{"compound": "the reaction AlBr3* → AlBr2* + Br* on Mo(110)", "method": "harmonic transition-state theory on r2SCAN+rVV10//rev-vdW-DF2", "remark": "the same calculation in rev-vdW-DF2 missed its lab check on barriers; the barrier may be too low, as DFT didn't follow the whole path; no saddle, as the path falls straight to the products; a reactant or product has no intact minimum", "log10 of the backward rate constant in s⁻¹ (300 °C, per site at unit coverages)": 8.7}